DFT results

With DFT-r2SCAN, we obtain for orthorhombic titanium nitride Ti4N3 (Cmmm) (-0.75% axial strain in the [010] direction) a lattice constant a of 5.977 Å, a lattice constant b of 8.342 Å, a lattice constant c of 3.003 Å, a density of 5.178 g/cm³, a mean distance to the nearest neighbour of 2.067 Å and a shortest distance from Ti to its first shell of neighbours of 2.052 Å.
Calculations on rhombohedral indium gallium antimonide In5Ga2Sb7 (R3m) with DFT-r2SCAN yield a density of states within about 0.4 eV of the Fermi level of 0.055 states/eV per atom.
Calculations on Ca2MgSe3 (P-3m1) with WC yield a hole mass (harmonic mean over directions) of 0.402 m_e.
Calculations on orthorhombic gallium aluminum nitride Ga5AlN6 (Cmmm) with mTASK (remark: doubtful) yield a hole mass (harmonic mean over directions) of 0.602 m_e.
With PET-OMat-S (machine-learned potential), we obtain for rhombohedral Hg4STe3 (R3m) a formation energy of -0.12 eV per atom.
With EAM (force field), we obtain for monoclinic Pd2AgAu intermetallic (P2/m) a volume of 15.7 Å³ per atom.
Calculations on In4AsPSb2 (I-4) (+1% uniaxial strain along [001]) with DFT-r2SCAN yield a mean transverse strain of -0.345 %.
Calculations on BaCa2LaCu (P4/mmm) with MACE-MPA-0 (machine-learned potential) yield a volume of 38.6 Å³ per atom.
With DFT (LDA), we obtain for rhombohedral indium aluminum sulfide InAlS3 (R32) a calculated smallest direct gap of 1.501 eV.
With DFT-HSE06, we obtain for CdHgSTe (Cm) a calculated band gap of 0.64 eV.
Calculations on tetragonal zirconium ruthenium cobalt silicide ZrRuCoSi2 (I-4m2) with DFT (LDA) yield a formation energy of -0.83 eV per atom.
Calculations on TlIO3 (R3m) with DFT-HSE06 (remark: doubtful: two programs disagree under PBEsol) yield a calculated smallest direct gap of 4.103 eV.
With r2SCAN+rVV10, we obtain for Ba3FeBi2O9 (P-3m1) (remark: doubtful: it includes the strain energy of another functional's geometry) a formation energy of -2.14 eV per atom.
With PET-OMAD-S (machine-learned potential), we obtain for SiGe3C4 (P-43m) a volume of 11.5 Å³ per atom.
With DFT-PBEsol, we obtain for tetragonal B2NP (P-4m2) an elastic constant C33 of 504.9 GPa, an elastic constant C44 of 249.0 GPa, a Poisson's ratio (Hill average) of 0.146, a Vickers hardness (empirical estimate) of 32.45 GPa, a longitudinal speed of sound in a polycrystal of 12.71 km/s and a transverse speed of sound in a polycrystal of 8.180 km/s.
With DFT-PBEsol, we obtain for orthorhombic zinc hafnium oxide ZnHfO3 (Pnma) a lowest optical phonon at the zone centre (negative if imaginary) of -39.00 cm⁻¹, a mean electronic relative permittivity of 5.105 and a long-wavelength refractive index (mean over directions) of 2.259.